DFT results

| compound | symmetry | functional | result |
|---|---|---|---|
| Sr2SnS4 | #11 | r2SCAN+rVV10 shifted to the HSE06 gap | static refractive index n(0) 2.21; clamped-ion dielectric permittivity ε(∞) 4.87; RI at 589 nm 2.30; Δn (long-wavelength limit) 0.053; Δn(589 nm) 0.046; νd 16 |
| Nb3Rh4Pd | #51 | r2SCAN meta-GGA | Nb 4d orbital occupancy per atom 4.1; niobium 4d band centre (filled states only, Fermi level at zero) -2.63 eV; Rh 4d orbital occupancy per atom 8.2; rhodium 4d band centre (filled states only, Fermi level at zero) -2.89 eV; Pd 4d orbital occupancy per atom 9.1; palladium 4d band centre (filled states only, Fermi level at zero) -3.67 eV |